Simulation summary

Q: What does HSE06 hybrid DFT give for a (100) film of PtSr2Ba3 (thickness t ≈ 9 Å (ordered-cell indices), La substitution at the outermost Ba sites)?
A: The electron work function is 2.77 eV.

Q: What does r²SCAN+SOC give for the In2PdPtBa(100) surface in P4/nmm (film thickness 4.7 Å)?
A: The electron work function is 2.87 eV.

Q: What does HSE06 hybrid DFT give for the ordered NbW0.5Mo0.5(110) surface in Fm-3m (film thickness 9.0 Å)?
A: The electron work function is 4.63 eV.

Q: What does DFT (PBEsol) give for the ZnNiPd2Sc4(11-20) surface in R-3m (film thickness 6.9 Å)?
A: The electron work function is 3.56 eV.

Task: estimate the optB88-vdW result for the Ga2Cu2ScY(11-20) surface in P-3m1 (film thickness 8.5 Å).
Answer: electron work function 3.90 eV

Task: estimate the HISS result for the Ga2Rh2Y(100) surface in P4/nmm (film thickness 6.3 Å).
Answer: electron work function 4.26 eV

Task: estimate the DFT (PBEsol) result for the Ni3W(0001) surface in P63/mmc (film thickness 8.4 Å).
Answer: electron work function 5.22 eV

Task: estimate the rMS-RPBEl result for the ZnCu3Pt(001) surface in C2/m (film thickness 16.5 Å).
Answer: electron work function 4.03 eV